Computed values

When NiIr2Ga3 (P4/mmm, No. 123) is calculated with r²SCAN, the density of states at the Fermi level is 0.31 per eV per atom.
We ran r2SCAN+rVV10 on Ca2LaBiN (P4/mmm, No. 123) and found that its density of states at the Fermi level is 0.45 per eV per atom.
When ScPt9Sn2 (P4/mmm) is calculated with r²SCAN, the density of states at the Fermi level is 0.47 per eV per atom.
When Sr2ThHfP4 (P2/m, No. 10) is calculated with r2SCAN+rVV10, the density of states at the Fermi level is 0.008 per eV per atom.
We ran r²SCAN on ScAgGe (Pnma, No. 62) and found that its density of states at the Fermi level is 0.11 per eV per atom.
When La2YRh4Ge3 (P-4m2) is calculated with r²SCAN, the density of states at the Fermi level is 0.49 per eV per atom.
When Lu5Ir4Si10 (P4/mbm, No. 127) is calculated with r²SCAN, the density of states at the Fermi level is 0.34 per eV per atom.
When Ca2Rh2In3Sn (Cm, No. 8) is calculated with r²SCAN, the density of states at the Fermi level is 0.48 per eV per atom.
We ran r²SCAN on Y3Ga3Al2 (Cmcm, No. 63) and found that its density of states at the Fermi level is 0.50 per eV per atom.
We ran r²SCAN on Zr5Mn4Ni (P4/mmm, No. 123) and found that its density of states at the Fermi level is 0.70 per eV per atom.
When Ba2Zn3InAl4 (P-4m2) is calculated with r²SCAN, the density of states at the Fermi level is 0.38 per eV per atom.
We ran r²SCAN on CaZn2GaGe (Imm2, No. 44) and found that its density of states at the Fermi level is 0.18 per eV per atom.
We ran r²SCAN on YNi4As2 (R-3m) and found that its density of states at the Fermi level is 0.54 per eV per atom.
When YbIr2 (Fd-3m) is calculated with r²SCAN, the density of states at the Fermi level is 1.95 per eV per atom.
When V4Cr3Fe2 (P-3m1, No. 164) is calculated with r²SCAN, the density of states at the Fermi level is 0.71 per eV per atom.
When Zn5Ga6 (C2/m, No. 12) is calculated with r²SCAN, the density of states at the Fermi level is 0.24 per eV per atom.
We ran r²SCAN on CaAu2ZnGa2 (P-3m1, No. 164) and found that its density of states at the Fermi level is 0.31 per eV per atom.
When CuIn2SeS3 (P1) is calculated with r²SCAN, the density of states at the Fermi level is 0.50 per eV per atom.
We ran r²SCAN on ordered Ta0.5Nb0.5W (F-43m, No. 216) and found that its density of states at the Fermi level is 0.73 per eV per atom.
When Sc3Ni6Ge2 (Im-3m) is calculated with r²SCAN, the density of states at the Fermi level is 0.53 per eV per atom.
When Y2Pd3ZnAl4 (P-4m2, No. 115) is calculated with r²SCAN, the density of states at the Fermi level is 0.62 per eV per atom.
When CrRhAs (P-62m, No. 189) is calculated with r²SCAN, the density of states at the Fermi level is 0.35 per eV per atom.
We ran r²SCAN on Pd8In2Bi (C2/m) and found that its density of states at the Fermi level is 0.47 per eV per atom.
We ran r²SCAN on Hf4NiGa (I422, No. 97) and found that its density of states at the Fermi level is 0.99 per eV per atom.
When Y3SiN (Cmcm) is calculated with r²SCAN, the density of states at the Fermi level is 0.52 per eV per atom.
When Ag3PtCl2F6 (C2/m, No. 12) is calculated with r²SCAN, the density of states at the Fermi level is 0.48 per eV per atom.
We ran r²SCAN on CaNi2B2 (C2/c) and found that its density of states at the Fermi level is 0.21 per eV per atom.
When SrMgGe3 (Cmcm, No. 63) is calculated with r²SCAN, the density of states at the Fermi level is 0.29 per eV per atom.
When Sc5AuGa4 (P4/mmm, No. 123) is calculated with r²SCAN, the density of states at the Fermi level is 0.51 per eV per atom.
We ran r²SCAN on TmAlGe (Cmcm) and found that its density of states at the Fermi level is 0.25 per eV per atom.
When ScRuRhAl (F-43m, No. 216) is calculated with r²SCAN, the density of states at the Fermi level is 0.58 per eV per atom.
When Mg2AgAu (P4/mmm, No. 123) is calculated with r²SCAN, the density of states at the Fermi level is 0.28 per eV per atom.